Calculated properties

With r2SCAN, we obtain for MgCd₂O₃ [Cmc2₁] a G of 25 GPa and an elastic modulus (E) of 71 GPa.
With r2SCAN, we obtain for LaYO₂(O₂) [Cm] a theoretical bandgap of 4.11 eV.
With PET-MAD, we obtain for Al₈CO₄N₄ [P1] (temperature: 1600) a thermal expansion anisotropy (α_max − α_min along the cell axes) from 300 K to 1600 K in MD with a universal potential of 1.4 ×10⁻⁶ K⁻¹.
Calculations on InAlP₂ [Pna2₁] with HSE06 yield a theoretical bandgap of 2.52 eV. In experiments on Al0.5In0.5P (alloy, F-43m), the smallest direct gap is 2.61 eV (film, 6e+17 carriers per cm³, p-type cladding layer in laser structure, photoreflectance).